{"formula": "Ca₂YGa₄", "sg": "Immm", "xc": "DFT-r2SCAN", "C44 [GPa]": 46.6, "C55 [GPa]": 33.2, "C66 [GPa]": 46.6}
{"formula": "Rb₂ScF₅", "sg": "C2/m", "xc": "r2SCAN shifted to the HSE06 gap", "refractive index n for 589 nm light polarised at 48° to the c axis": 1.46, "refractive index along the b axis at 589 nm": 1.46, "refractive index at 589 nm for light polarized at 19° to a": 1.47}
{"formula": "In5Ga4Bi2", "sg": "C2/m", "xc": "DFT-r2SCAN", "Im ε_inter at ħω = 3 eV": 13, "Im ε_inter at ħω = 5 eV": 3.1}
{"formula": "CaNbF6", "sg": "P-1", "xc": "DFT-r2SCAN", "magnitude of e²qQ/h at the Nb site [MHz]": 106, "highest NQR transition frequency for Nb [MHz]": 17.7}
{"formula": "YPuNBr₃", "sg": "C2/m", "xc": "r2SCAN+rVV10 shifted to the HSE06 gap", "refractive index at 589 nm for light polarized at 24° to a": 2.10, "refractive index n for 589 nm light polarised at 55° to the c axis": 2.22, "refractive index along the b axis at 589 nm": 2.32}
{"formula": "PbZnF6", "sg": "R-3", "xc": "DFT-r2SCAN", "rigidity modulus [GPa]": 23.3, "E [GPa]": 53.8, "ν": 0.15, "mass per unit volume [g/cm3]": 5.80, "bulk modulus [GPa]": 21.9, "universal anisotropy index A^U": 3.4}
{"formula": "CsBiPdF6", "sg": "Cm", "xc": "DFT-r2SCAN", "energy spacing of the two uppermost valence bands [eV]": 0.17}
{"formula": "Hf2Co3Al", "sg": "P63/mmc", "xc": "DFT-r2SCAN", "Co–Al nearest-neighbor distance [Å]": 2.42, "Hf–Co nearest-neighbor distance [Å]": 2.74}
{"formula": "cubic Laves phase LaIr₂", "xc": "DFT-r2SCAN", "EFG tensor eigenvalue Vzz for La [×10²¹ V/m²]": 0.00}
{"formula": "MgRu₂O₈", "sg": "P1", "xc": "DFT-HSE06", "computed bandgap [eV]": 0.58}
{"formula": "Ta₃Nb₄Mo", "sg": "P4/mmm", "xc": "DFT-r2SCAN", "Im ε_inter at ħω = 0.5 eV": 48, "Im ε_inter at ħω = 0.75 eV": 18, "Im ε_inter at ħω = 1 eV": 11, "Im ε_inter at ħω = 1.25 eV": 11, "Im ε_inter at ħω = 1.5 eV": 13, "Im ε_inter at ħω = 2 eV": 18}
{"formula": "VOF3", "sg": "Cm", "xc": "r2SCAN+rVV10", "E_hull [meV atom⁻¹]": 17, "E_coh [eV atom⁻¹]": 4.96, "mass per unit volume [g/cm3]": 3.41, "experiment": "VOF3 (phase not stated): density 2.459 g/cm³ (293 K, pycnometry)"}